First-principles data

PBEsol + Boltzmann transport gives tetragonal Pt8Ti in I4/mmm, tetragonal (remark: the same calculation in r2SCAN missed its lab check) an electron mean free path at 295 K, as ρλ over the phonon-limited resistivity (along a) of 6.81 nm, an electron mean free path at 295 K, as ρλ over the phonon-limited resistivity (along c) of 6.85 nm, a current-weighted electron mean free path at 295 K (along a) of 8.44 nm and a current-weighted electron mean free path at 295 K (along c) of 8.40 nm.

ωB97M-V/SMD//B3LYP-D4 gives the second transition state in the aqueous cleavage of the Si-O bond of SiH-O at a corner of the cage Si4O6, whose other corners bear H (a cluster model of hydrogen silsesquioxane) by HF with H3O⁺ (3 further explicit waters, etchant at 1 mol/L, its parts already together, associative path; at this point: Si-O breaks and 2 H transfers) a Si-O Wiberg bond order (bond to the leaving group) of 0.35, an intrinsic atomic orbital charge on the central Si of 1.64 e and an intrinsic atomic orbital charge on the leaving O of -0.96 e.

transition-state theory on optB88-vdW//r²SCAN+rVV10 gives HfCl4 adsorbed on a full inhibitor layer of isopropanol (bound by iPrOH → C3H7O* + ½ H2; 3.8 per nm²), less one molecule per cell, on pristine Ru(0001) (lateral cell area: 1.57 nm²) (remark: not checked against measurements; the inhibitors move aside, over an unknown barrier; with estimated vibrations) a Arrhenius activation energy of molecular desorption (250 °C) of 2.90 eV, a log10 of the rate constant of molecular desorption in s⁻¹ (150 °C) of -17.6, a log10 of the rate constant of molecular desorption in s⁻¹ (250 °C) of -11.0 and a log10 of the rate constant of molecular desorption in s⁻¹ (350 °C) of -6.5.

LDA on r²SCAN+rVV10 geometries predicts that a free-standing (11-20) film of 7 cation layers cut from wurtzite (P63mc) GaN (bare) (remark: not checked against measurements) has a surface energy (mean of both faces) of 2.0 J/m², an energy relative to the bulk wurtzite (P63mc) phase of 521.1 meV per cation and a magnitude of the difference between its faces' vacuum levels of 0.00 eV.

rev-vdW-DF2 gives the band of the bend of OH bonded to Si (the higher in wavenumber of 2 such; one mode per cell) at the reacting site after the step O-SiHCl2* + H2O → O-SiHCl(OH)* + HCl (earlier: SiHCl3 binds at O-H and loses Cl as HCl) on amorphous SiO2 with a surface OH density of 4.1 nm⁻² (lateral cell size 1.5 nm²) (remark: not checked against measurements; one small patch, and a learned potential made the glass; the product may have lower forms) an infrared intensity (per cell, field normal to the surface) of 35 km/mol.

HSE06 on r²SCAN geometries gives β-Ga2O3 (space group C2/m) doped with 3.2×10²¹ cm⁻³ Ce (8.33% substitution on the Ga sublattice) (neutral dopant in a periodic supercell, site coordinated by 6 O, undoped r2SCAN lattice parameters, without SOC) (remark: not checked against measurements) a dopant scattering potential for electrons (rms matrix element times cell volume, between states 0.87 Å⁻¹ apart and 1.74 eV from the band edge) of 33 eV Å³.

r²SCAN+rVV10 predicts that the reaction HF(g) → HF(surface, split or whole) on fluorinated monoclinic ZrO2(001) with 7.5 bridging F/nm², after adsorption of 0.9 HF/nm² (lateral cell area of 1.07 nm²) (remark: not checked against measurements) has a mean reaction energy (from zero up to this coverage) of -1.52 eV.

HSE06 on r²SCAN geometries predicts that an O atom (bonded to 1 Ga and 2 Zn; 3.11 Å from the defect) at an O vacancy (charge 0; the missing O was bonded to 2 In and 1 Zn; nearest metals In at 1.3 Å, In at 2.2 Å, Zn at 2.8 Å, Ga at 3.2 Å and In at 3.5 Å) in amorphous indium gallium zinc oxide with an atomic ratio of In:Ga:Zn = 3:1:1 (remark: such values missed their lab check; a learned potential made the glass; includes a lasting rearrangement of the glass) has a quadrupole coupling C_Q of ¹⁷O of 4.45 MHz.

LAK on r²SCAN geometries predicts that β-Ga2O3 (space group C2/m) doped with 3.2×10²¹ cm⁻³ Mo (8.33% substitution on the Ga sublattice) (neutral dopant in a periodic supercell, site coordinated by 6 O, undoped r2SCAN lattice parameters, without SOC) (remark: not checked against measurements) has a mean energy of the majority-spin Mo d level in the conduction band (above the valence band edge) of 6.96 eV, a bottom of the majority-spin Mo d level in the conduction band (above the valence band edge) of 5.99 eV, a top of the majority-spin Mo d level in the conduction band (above the valence band edge) of 8.30 eV, a filling of the majority-spin Mo d level in the conduction band of 0.0 % and a share on Mo of the majority-spin Mo d level in the conduction band of 40 %.

a collision-limit estimate on CCSD(T)//PBE0-D3(BJ) predicts that the gas-phase reaction BCl → B + Cl (remark: not checked against measurements) has a log10 of an upper bound on the high-pressure rate constant in s⁻¹ (200 °C) of -39.6, a log10 of an upper bound on the high-pressure rate constant in s⁻¹ (300 °C) of -29.9 and a log10 of an upper bound on the high-pressure rate constant in s⁻¹ (400 °C) of -23.2.

B2GP-PLYP-D3(BJ)//ωB97X-D3(BJ) predicts that the gas-phase dissociative electron attachment e⁻ + Ta(SiMe3)F4 → TaF4 + SiMe3⁻ (remark: not checked against measurements) has a thermochemical threshold energy at 0 K of 1.87 eV.

PBE0-D3(BJ)//ωB97X-D3(BJ) gives the gas-phase dissociative ionization e⁻ + SiPhF3 → SiPhF2 + F⁺ + 2 e⁻ (remark: not checked against measurements) a thermochemical threshold energy at 0 K of 24.15 eV.

r²SCAN+rVV10 gives monoclinic (P21/c) ZrO2 with N on 1.56% of the anion sites and F on 1.56% of the anion sites (fully relaxed Zr32O62NF supercell) a mean Born effective charge of Zr of 5.28 e, a mean Born effective charge of O of -2.65 e, a mean Born effective charge of N of -3.25 e and a mean Born effective charge of F of -1.61 e.

r²SCAN gives CsCl-type InPd (remark: not checked against measurements) a Fermi surface area summed over both spins of 33.8 Å⁻², a mean Fermi velocity of 11.9 ×10⁵ m/s and a density of states at the Fermi level of 0.307 states/(eV atom).

PBEsol on r²SCAN+rVV10 geometries gives TiO2 in the rutile structure ((101) film strained 25% of the way to the lattice of WO2, space group P1, the ideal rutile cell's axes) (remark: not checked against measurements; its symmetry isn't settled) a mean Born effective charge of Ti along a of 6.01 e, a mean Born effective charge of Ti along b of 6.14 e, a mean Born effective charge of Ti along c of 7.64 e, a mean Born effective charge of O along a of -3.00 e, a mean Born effective charge of O along b of -3.07 e and a mean Born effective charge of O along c of -3.82 e.

ωB97M-V/SMD//B3LYP-D4 predicts that the second transition state for In–N bond cleavage in In(OH)2(H2O)-NHIn(OH)2(H2O) (InN cluster model) by HF in aqueous solution (3 further explicit waters, etchant at 1 mol/L, a path on which the metal first binds the new group; at this point: In-N breaks and H transfer) has a In-N Wiberg bond order (bond to the leaving group) of 0.11, an intrinsic atomic orbital charge on the central In of 1.63 e and an intrinsic atomic orbital charge on the leaving N of -1.03 e.

r²SCAN predicts that hexagonal Ru12Sc2P7 in P-6, hexagonal has a lattice constant a of 9.291 Å and a lattice constant c of 3.888 Å.

optB88-vdW//rev-vdW-DF2 gives Al(CH3CH(CH2)CH3)2(CH2CHCH2) adsorbed on Al/Ni-terminated NiAl(110) (remark: the same calculation in rev-vdW-DF2 missed its lab check; some starts fell apart, so it may be short-lived) an adsorption energy (negative if bound) of -1.55 eV and a formation energy (against Al(s), CH4(g) and H2(g)) of 6.69 eV.

RPBE on r²SCAN+rVV10 geometries gives an isolated Cr atom on unsupported graphene with a carbon divacancy (remark: not checked against measurements; leaving the opening costs more) a barrier to pass through the sheet from where it lands of 0.62 eV.

transition-state theory on ωB97M-V//r²SCAN+rVV10 gives the reaction C3H9OSi* + H* → C3H10OSi at a full inhibitor layer of (dimethylamino)trimethylsilane (bound by SiMe3(NMe2) + H* → SiC3H9* + C2H7N; 3.4 per nm²) on amorphous InGaZnO4 with 6.9 OH per nm² (1.16 nm² cell) (remark: r2SCAN+rVV10 missed its lab check on layers' densities and losses; one patch of a glass that a learned potential made; the loss may only thin the layer; the saddle may be that of another motion; the slab has a lower form) a log10 of the net rate per site in s⁻¹, ignoring competing reactions (150 °C) of -15.5, a log10 of the net rate per site in s⁻¹, ignoring competing reactions (250 °C) of -9.0, a log10 of the net rate per site in s⁻¹, ignoring competing reactions (350 °C) of -4.6 and a log10 of the net rate per site in s⁻¹, ignoring competing reactions (450 °C) of -1.4.

optB86b-vdW on r²SCAN geometries gives W_Ta in hexagonal TaN in P-6m2, hexagonal (chemical-potential range limited by precipitation of the pure elements or by vacancies forming spontaneously, without other compounds as competing phases) (remark: not checked against measurements) a solution energy (Ta-rich, W from bulk W) of 1.60 eV and a solution energy (N-rich, W from bulk W) of -1.07 eV.

HSE06 on r²SCAN geometries predicts that a Zn atom (bonded to 4 O; 2.72 Å from the defect) at interstitial H (charge +1; as a hydroxyl; nearest metals Ga at 2.4 Å, Zn at 2.4 Å, Zn at 2.4 Å, Zn at 2.7 Å and Zn at 2.9 Å) in amorphous ternary oxide containing gallium and zinc in a mole ratio of 1 to 2 (remark: such values missed their lab check; a learned potential made the glass; includes a lasting rearrangement of the glass) has a quadrupole coupling C_Q of ⁶⁷Zn of 31.4 MHz.

transition-state theory on rev-vdW-DF2//r²SCAN+rVV10 predicts that the reaction WCl5 → WCl4* + Cl* at a full inhibitor layer of aniline (bound by aniline → C6H6N* + ½ H2; 4.5 per nm²) on clean TiN(100) (cell footprint 1.78 nm², gas pressure set to 10 Pa) (remark: not checked against measurements; from a constrained structure, not a true saddle; its electronic state is in doubt; the adsorbed precursor is ionized, so this holds only at about one per cell; the product can fall back, so it assumes a further step that takes 1 s; the top may be a constrained point on the way into the layer; with estimated vibrations) has a log10 of the net rate per site in s⁻¹, ignoring competing reactions (250 °C) of -15.2, a log10 of the net rate per site in s⁻¹, ignoring competing reactions (400 °C) of -15.2 and a log10 of the net rate per site in s⁻¹, ignoring competing reactions (550 °C) of -15.1.

r²SCAN + Boltzmann transport with electron-phonon scattering predicts that D022 Pd3Nb (remark: this method missed its lab check) has a phonon-limited resistivity at 295 K (along a) of 11.1 μΩ cm, a phonon-limited resistivity at 295 K (along c) of 19.9 μΩ cm, a phonon-limited resistivity at 295 K (from the conductivity's mean over directions) of 13.1 μΩ cm and an electron mean free path at 295 K, as ρλ over the phonon-limited resistivity of 10.2 nm.

r²SCAN+rVV10 predicts that the etch step (*Ge)(*GeH)(*Si)SiH + H2O(g) → (*GeH)(*Si)SiH(OH) + *GeH (H2O breaking the Si-Ge back bond) on Si0.5Ge0.5(100)(2×1) with two H per dimer (one on each atom) (Si site with initial bond lengths Si–H 1.49 Å, Si–Si 2.36 Å, Si–Ge 2.40 and 2.45 Å, cleavage of the 2.40 Å bond, 1.22 nm² surface cell) (remark: one random arrangement of the alloy) has a length of the new Si-O bond in the product of 1.66 Å and a length of the new Ge-H bond in the product of 1.54 Å.

r²SCAN predicts that InGaZnO4 (R3m) with Sn on 11.1% of the Ga sites (1.4×10²¹ cm⁻³) (crystal with Ga and Zn in separate layers, periodic array of neutral dopants, at the undoped r2SCAN lattice, no spin-orbit coupling) (remark: not checked against measurements) has a shift of the valence band edge on doping (aligned at the host's cores) of -0.037 eV, a spectral weight kept by the valence band edge of 97 %, a share of the valence band edge on Sn of 0.1 %, a shift of the conduction band edge on doping (aligned at the host's cores) of -0.184 eV, a spectral weight kept by the conduction band edge of 98 % and a share of the conduction band edge on Sn of 4.9 %.

DD-RSH-CAM predicts that Zr_Si in Si has a lowest stable charge of 0.00 e.

CCSD(T)//ωB97X-D3(BJ) predicts that dissociative electron attachment to gas-phase IrCl(CO)3 yielding Cl⁻ and Ir(CO)3 (remark: not checked against measurements) has a thermochemical threshold energy at 0 K of 0.49 eV.

HSE06-D3(BJ)//r²SCAN+rVV10 gives H2 adsorbed on amorphous MoO3 with an OH density of 4.1 nm⁻², as a model of native Mo oxide (lateral cell area: 1.46 nm²) (remark: not checked against measurements; one patch of a glass that a learned potential made) a molecular adsorption energy (negative if bound) of -0.16 eV.

optB88-vdW on rev-vdW-DF2 geometries gives an ordered monolayer of the aminosilane C15H35NSi (O-H* + R-SiMe2(NMe2) → O-SiMe2R* + HNMe2, R = undecyl) on (0001)-oriented α-Al2O3 with a hydroxylated surface (15.3 bridging OH sites/nm²) (3.41 molecules per square nanometre, with 2 in the computational cell) (remark: not checked against measurements) a reaction energy per molecule (from the uncoated surface and the gas, negative if favourable) of -0.65 eV.

r²SCAN-D4//ωB97X-D3(BJ) predicts that the reaction SiF(NH3)(g) + e⁻ → Si(NH3)⁻(g, weakly bound fragment complex) + F(g) (remark: not checked against measurements) has a thermochemical threshold energy at 0 K of 5.18 eV.

ωB97M-V/C-PCM//B3LYP-D4 gives the aqueous cleavage of the B-O bond of [B(OH)2F-OSiH3]⁻ (a cluster model of borosilicate glass) by H3PO4 (3 further explicit waters, etchant at 1 mol/L, dissociative path) (remark: this method missed its lab check) a Gibbs energy barrier at 25 °C (largest rise from the reactants or any minimum reached first) of 35.0 kJ/mol and a log10 of the Eyring rate per bond in s⁻¹ (25 °C, 1 mol/L of etchant) of 6.7.